Within r2SCAN + T-matrix and Boltzmann transport, Sb_Mg in MgO (charge +3, no free-carrier scattering, 1e20 defects/cm³) (remark: this method missed its lab check on dopants that give free carriers; the defect's scattering is probably a little low) is found to have an avg. phonon-defect relaxation rate 1/τ_def (f = 2 THz) of 2.2 ns⁻¹, an avg. phonon-defect relaxation rate 1/τ_def (f = 3 THz) of 16 ns⁻¹, an avg. phonon-defect relaxation rate 1/τ_def (f = 4 THz) of 120 ns⁻¹, an avg. phonon-defect relaxation rate 1/τ_def (f = 6 THz) of 190 ns⁻¹, an avg. phonon-defect relaxation rate 1/τ_def (f = 8 THz) of 150 ns⁻¹ and an avg. phonon-defect relaxation rate 1/τ_def (f = 12 THz) of 230 ns⁻¹.

an adatom of H on free-standing monolayer phosphorene was studied in HSE06 (remark: not checked against measurements), where its zero-charge defect formation energy, H₂ gas reservoir equals 1.06 eV.

interstitial H near the interface of Al2O3 on As-terminated In0.5Ga0.5As(001) (1.6 Å into the In0.5Ga0.5As from interface 2, the lower As-terminated (001) face of In0.5Ga0.5As against Al2O3, bonded to 1 As at charge +1, bonded to 1 As at charge -1) was studied in TASK (remark: one site in one model; not converged with the cell's size; the same calculation in HSE06 missed its lab check), where its +1/-1 CTL relative to the In₀.₅Ga₀.₅As VBM equals 0.52 eV.

the reaction Rh(CH3CH(CH2)CH3)F3* → Rh(CH3CH(CH2)CH3)F2* + F* on Al/Rh-terminated RhAl(110) was studied in harmonic transition-state theory on rev-vdW-DF2 (remark: this method missed its lab check on barriers), where its log10 of the rate constant of the forward reaction in s⁻¹ at 200 °C equals 9.8, its log10 of the rate constant of the forward reaction in s⁻¹ at 300 °C equals 10.4, its log10 of the rate constant of the forward reaction in s⁻¹ at 400 °C equals 10.9 and its log10 of the reverse reaction rate per site in s⁻¹ at unit coverages and 300 °C equals 8.9.

Within harmonic transition-state theory on optB88-vdW//rev-vdW-DF2, the surface step CoH* + H* → Co* + H₂* over Si-terminated CoSi₂(111) (remark: the same calculation in rev-vdW-DF2 missed its lab check on barriers; probably too high; only an estimate, as no saddle converged) is found to have a log10 of the forward rate coefficient in s⁻¹ per surface site at 200 °C, for unit coverages of the reactants of 11.0, a log10 of the forward rate coefficient in s⁻¹ per surface site at 300 °C, for unit coverages of the reactants of 11.9, a log10 of the forward rate coefficient in s⁻¹ per surface site at 400 °C, for unit coverages of the reactants of 12.6 and a log10 of the reverse reaction rate per site in s⁻¹ at unit coverages and 300 °C of 12.2.

The band of the Ge-B stretch of BH2 bonded to two Ge (mixed with the skeletal bend at Ge bonded to B, Ge and two Si; the lower in wavenumber of 2 such; one mode per cell) at the reacting site after the step BH3(g) → BH2* + H* (at the two atoms of one dimer (bare Ge and bare Ge)) on clean Si(001)-2×1 (2.4 nm² cell) was studied in rev-vdW-DF2 (remark: not checked against measurements; the product may have lower forms), where its IR band intensity per simulation cell (electric field along the surface normal) equals 0.0 km/mol.

Ag_Ga in ZnInGaO₄ (No. 160) was studied in DD-RSH-CAM, where its nearest-neighbor Ag-O distance (charge state 0) equals 1.94 angstrom, its off-center distance of the Ag dopant, charge state 0 equals 0.02 angstrom, its nearest-neighbor Ag-O distance (charge state -1) equals 2.08 angstrom, its off-center distance of the Ag dopant, charge state -1 equals 0.04 angstrom, its nearest-neighbor Ag-O distance (charge state -2) equals 2.23 angstrom and its off-center distance of the Ag dopant, charge state -2 equals 0.09 angstrom.

Within HSE06, SrAg₂Ge₂ (No. 139) (r2SCAN structure) is found to have a ρ₀λ product along a (constant mean free path approximation) of 18.7 ×10⁻¹⁶ Ω m², a resistivity–mean free path product for transport along c, constant-λ approximation of 12.6 ×10⁻¹⁶ Ω m² and a ρ_0λ from the directionally averaged conductivity in the constant-mean-free-path approximation of 16.1 ×10⁻¹⁶ Ω m².

Within r2SCAN+rVV10, the reaction C2H4(g) → C2H4* (addition to dangling bonds; one C atom bonds to each site) at two neighbouring top atoms (bare C and bare C) on otherwise H-covered 4H-SiC(000-1) (0.98 nm² cell) (remark: this method missed its lab check on barriers; a spin crossing wasn't calculated; its electronic state is in doubt) is found to have a transition state energy with respect to the isolated reactants of -0.23 eV and an activation energy of the reverse reaction of 3.32 eV.

the gas-phase dissociative ionization e⁻ + AlH3(NCMe) → AlH3⁺ + MeCN + 2 e⁻ (NCMe: acetonitrile) was studied in r2SCAN-D4//ωB97X-D3(BJ) (remark: not checked against measurements), where its thermodynamic threshold energy at 0 K equals 11.13 eV.

rocksalt-structured Ga₀.₇₅Sc₀.₂₅N with substitutional Lu at a cation fraction of 12.5% (stress-free, one quasi-random Ga30Sc12Lu6N48 cell) was studied in PBEsol (remark: the same calculation in HSE06 missed its lab check), where its calculated band gap (counting any defect levels) equals 1.4 eV.

Within RPBE, the C54 TiSi₂(001)/TiSi₂(001) interface with 6.8 Cl atoms/nm² (listed from the bottom up, close-packed rows parallel, with a the shortest axis and c the longest) (remark: the same calculation in r2SCAN missed its lab check; an idealized interface; the parted faces rebuild; a lower structure may exist) is found to have a work of separation at the weakest cut of 0.18 J m-2.

MoOCl4 adsorbed on a full inhibitor layer of (dimethylamino)trimethylsilane (bound by SiMe3(NMe2) + H* → SiC3H9* + C2H7N; 2.7 per nm²), less one molecule per cell, on amorphous Al₂O₃ surface with an OH density of 7.2 nm⁻² (1.11 nm² cell) was studied in transition-state theory on HSE06-D3(BJ)//r2SCAN+rVV10 (remark: not checked against measurements; one patch of a glass that a learned potential made; the slab has a lower form; with estimated vibrations), where its k_B T² d ln k_des/dT for molecular desorption at 400 °C equals 0.87 eV, its log10 of the rate constant for non-dissociative desorption in s⁻¹ at 250 °C equals 8.2, its log10 of the rate constant for non-dissociative desorption in s⁻¹ at 400 °C equals 10.1 and its log10 of the rate constant for non-dissociative desorption in s⁻¹ at 550 °C equals 11.2.

Within harmonic transition-state theory on r2SCAN+rVV10//rev-vdW-DF2, the elementary step Mo(NH₂)Br* → Mo(HBr)(NH)* on β-Mo₂N(001) with Mo/N termination (remark: the same calculation in rev-vdW-DF2 missed its lab check on barriers; only an estimate, as no saddle converged) is found to have a log10(k_rev/s⁻¹) at 300 °C of 12.3.

TiBr₄ adsorbed on the α-cristobalite SiO₂ (101) surface with 2.4 OSiMe3 nm⁻² and 2.4 OH nm⁻² (coverage 0.61 per nm², intact) was studied in RPBE-D3//r2SCAN+rVV10 (remark: not checked against measurements; distant slab atoms move, so it may depend on the cell's size; one of several forms of this termination), where its E_ads (negative for stable adsorption) equals -0.33 eV.

Within transition-state theory on rev-vdW-DF2//r2SCAN+rVV10, MoOCl4 adsorbed on Ru(0001), with a quarter layer of O in hcp hollows (2×2) (1.01 nm² cell) (remark: not checked against measurements) is found to have a k_B T² d ln k_des/dT for molecular desorption at 250 °C of 2.85 eV, a log10 of the rate constant for non-dissociative desorption in s⁻¹ at 150 °C of -15.9, a log10 of the rate constant for non-dissociative desorption in s⁻¹ at 250 °C of -9.4, a log10 of the rate constant for non-dissociative desorption in s⁻¹ at 350 °C of -5.0 and a log10 of the rate constant for non-dissociative desorption in s⁻¹ at 450 °C of -1.9.

Within r2SCAN on r2SCAN+rVV10 geometries, a Hf atom (bonded to 3 N and 5 C, and to 2 O of the surface) of intact adsorbed HfCp(NMe2)3 on clean monoclinic HfO₂(1̄11) slab (coverage 0.76 per nm²) is found to have an atoms-in-molecules (AIM) charge on Hf in the ground state of 2.41 e, a Bader charge of Hf with the core hole (hole charge included) of 2.37 e and an adsorbate's uptake of Bader electrons in response to core ionisation (overstates the charge transfer) of 0.28.

the gas-phase reaction SeMePh → SeMe + Ph was studied in a collision-limit estimate on ωB97M-V//PBE0-D3(BJ) (remark: not checked against measurements), where its maximum possible log10 k∞ at 200 °C, k∞ in s⁻¹ equals -15.1, its maximum possible log10 k∞ at 300 °C, k∞ in s⁻¹ equals -9.2 and its maximum possible log10 k∞ at 400 °C, k∞ in s⁻¹ equals -5.1.

Within HSE06 on r2SCAN geometries, an O atom (neighbours Ga at 1.89 Å (which has 4 O), Ga at 1.96 Å (5 O), Ga at 2.07 Å (5 O); 2.37 Å from the defect) at an O vacancy (charge +1; the missing O was bonded to 3 Ga; nearest metals Ga at 1.5 Å, Ga at 1.9 Å, Ga at 2.1 Å, Ga at 3.2 Å and Ga at 3.5 Å) in amorphous In-Ga oxide (In:Ga = 1:5) (remark: a learned potential made the glass; this form is never the stable one in HSE06) is found to have a spin-up minus spin-down s-electron count in the atomic PAW sphere of 0.008 electrons and a p-projected spin density integrated over the atomic PAW sphere of 0.077 electrons.

an isolated slab with 8 metal-atom layers built from bulk ferroelectric Pca21 Hf₀.₅Zr₀.₅O₂ in the (101) orientation (polar axis c, Hf and Zr in alternate planes, with 1 H2O taken up on each face per 37 Å² cell) was studied in r2SCAN+rVV10 (remark: not checked against measurements; it may have no barrier to the lower form; only metastable), where its average bond distance in metal layer 1 counting from the positively polarised surface equals 2.089 angstrom, its average bond distance in metal layer 2 counting from the positively polarised surface equals 2.118 angstrom, its average bond distance in metal layer 3 counting from the positively polarised surface equals 2.132 angstrom, its average bond distance in metal layer 4 counting from the positively polarised surface equals 2.124 angstrom, its average bond distance in metal layer 5 counting from the positively polarised surface equals 2.123 angstrom and its average bond distance in metal layer 6 counting from the positively polarised surface equals 2.130 angstrom.

Within r2SCAN on HSE06 geometries, the Al_Ti-V_O associate in anatase (TiO₂) (charge +2, spin 1/2, about C1 symmetry, nucleus: O with 3 Ti at 1.93 to 1.99 Å, 2.71 Å from the atom with the most spin) (remark: the defect's images may have set the spin's place) is found to have an oxygen-17 quadrupole coupling constant (QCC) of -1.04 MHz and a net unpaired spin inside the atomic Voronoi polyhedron of 0.050 electrons.

Within r2SCAN-D4/SMD//B3LYP-D4, the aqueous reaction HF + Si(OH)3(OSi(OH)2(OSi(OH)3)) → Si(OH)4 + Si(OH)3(OSiF(OH)2) (undissociated molecules at 1 mol/L in pure water, no explicit solvent) (remark: checked against only a few measurements; the continuum hydrates HF too weakly) is found to have a Δ_rG(25 °C) of -30.4 kJ mol⁻¹.

Within rev-vdW-DF2, Hf₂Al (No. 140) is found to have an enthalpy of formation at 298 K (harmonic approximation) of -0.255 eV atom⁻¹.

gaseous InMe2I was studied in PBE0-D3(BJ), where its dipole moment equals 3.57 D, its ε_HOMO equals -6.95 eV, its calculated HOMO/LUMO gap, ΔE_H-L equals 5.57 eV, its E_ZPE equals 187.7 kJ mol⁻¹, its standard molar entropy at 298 K equals 388 J/(mol K) and its harmonic frequency of the strongest IR band equals 752 cm^-1.

polar orthorhombic (Pca21) ZrO2 with Ga on 6.25% of the cation sites and F on 3.12% of the anion sites (stress-free, one quasi-random Zr30Ga2O62F2 cell, single domain, axis 1 the long one and 3 along the polarization as counted from fluorite) was studied in r2SCAN+rVV10 (remark: not checked against measurements), where its C11 equals 328 GPa, its C22 equals 371 GPa, its C33 equals 380 GPa, its C23 equals 126 GPa, its C13 equals 99 GPa and its C12 equals 121 GPa.

Within r2SCAN+rVV10, the removal of one surface atom as AlO(g) on initially bare NiAl(110), after adsorbing 8.7 O per nm² (0.92 nm² cell) (remark: not checked against measurements; a rebuilt layer, which a real surface needn't reach; an upper bound; r2SCAN+rVV10's magnetism here may be an artefact) is found to have an E_removal (easiest site found, any ligands from the surface) of 7.37 eV.

Within r2SCAN ΔSCF on r2SCAN+rVV10 geometries, a surface N atom (bonded to 3 Al, and to Hf of the adsorbate; level with the adsorbate-free surface's top heavy atom) beside the adsorbed product of the step Hf(NMe2)4 → Hf(NMe2)3* + NMe2* on clean AlN(101̄0) slab (coverage 1.08 per nm²) (remark: its lab check passed, but had no case like this; the product may have lower forms) is found to have a binding energy E_b of the nitrogen 1s level with respect to the vacuum level of the surface without adsorbates (calibrated to one measured line) of 400.90 eV, a binding energy offset of the nitrogen 1s photoemission peak from the substrate's own peak of -0.21 eV, an initial-state contribution to the N 1s core-level shift relative to the substrate peak of -0.08 eV and a final-state contribution to the N 1s core-level shift relative to the substrate peak of -0.13 eV.

Ta in place of Hf paired with N in place of O at the 180° domain wall on (010) in polar orthorhombic (Pca21) Hf0.5Zr0.5O2 (with the tetragonal pattern reversed and the polar layers in register, which is locally Pbca, cations ordered in planes that alternate along c, charge 0, defect at (0, 0, 0) and (0.25, -0.25, 0.25) of the non-polar parent's cell, 3-fold O site, one defect per 53 Å² of wall, wall moving with oxygen crossing the cation plane) was studied in r2SCAN+rVV10 (remark: not checked against measurements), where its E_a for the wall step through the defect, easier direction equals 0.764 eV, its energy barrier for the DW to step through the point defect, hard direction of motion equals 0.868 eV, its overall migration barrier of the domain wall past the defect in the easier direction equals 0.826 eV, its maximum cumulative energy rise as the domain wall passes the defect, harder direction equals 0.868 eV and its pristine-wall migration barrier for the same area of wall equals 0.743 eV.

Within ωB97X-D3(BJ), gaseous Zr(OMe)4(OH2) (name: aquatetramethoxozirconium) is found to have a q_Hirshfeld(Zr) of 0.79 e, a lowest Hirshfeld group charge among the methoxy ligands of -0.25 e, a maximum Hirshfeld group charge q(OMe) of an individual methoxo ligand of -0.21 e and a Hirshfeld charge on the aqua ligand of 0.15 e.

the gas-phase reaction Ru(C2Me2)(CO)4 → Ru(C2Me2)(CO)3 + CO (C2Me2: 2-butyne) was studied in CCSD(T)//PBE0-D3(BJ), where its BDE at 298 K equals 87.9 kJ mol⁻¹.

Sc on Zr's site next to interstitial H in monoclinic ZrO2 (P21/c) (charge 0, C1 symmetry, local vibrational mode: the 2nd highest of 3, a bend or wag of H across its bond to O) was studied in HSE06 at r2SCAN's lattice, where its vibrational frequency in the harmonic approximation equals 971 cm^-1.

Within r2SCAN, Pb-doped monoclinic Hf₀.₅Zr₀.₅O₂ (P21/c) with Pb on 3.12% of cation sites and charge-compensating vacancies on 1.56% of O sites (stress-free, one quasi-random Zr16Hf15PbO63 cell) (remark: not checked against measurements) is found to have a relative energy with respect to the ferroelectric Pca2_1 phase of -39.1 meV per formula unit.